First-principles data

Within rev-vdW-DF2, the (010) face of GeSnO4 [#65] (10.0 Å film) is found to have an ionization energy of 7.36 eV.

Within GGA-PBEsol, Ga2Al2SbAs3 [#156] is found to have a volume per atom of 24.2 Å^3/atom.

A neutral Ge-on-Sn antisite defect (GeSn) (site 1 of 4) in Sn4Ge7Si [#156] (36-atom cell) was studied in r²SCAN0 (remark: doubtful), where its calculated largest gap near EF equals 0.217 eV and its calculated HOMO-LUMO energy gap ΔEHL equals 0.217 eV.

Within GGA-PBEsol, the (10-10) face of HfFeGe [#189] (11.2 Å film) is found to have a calculated band-gap energy of 0.00 eV.

Zn7Hg2S3Te6 [Cm] was studied in Stillinger-Weber (force field), where its shear sound speed (polycrystalline) equals 2.079 km/s and its θD from the mean sound velocity equals 233.0 K.

A Zn dopant on an Al site (ZnAl) in AgSb2AlTe5 [#156] (1 in 4) was studied in rev-vdW-DF2, where its electronic density of states near the Fermi level (within about 0.4 eV) equals 0.290 states/eV per atom.

The (10-10) face of wurtzite MgO [#186] (5.7 Å film) was studied in DFT-LDA, where its ionization energy equals 5.72 eV. Experiment gives MgO (Fm-3m) an ionisation energy of 9.1 eV (UPS).

Within GGA-PBEsol, the (010) face of InGaN2 [#26] (5.8 Å film) is found to have an ionization energy of 5.27 eV.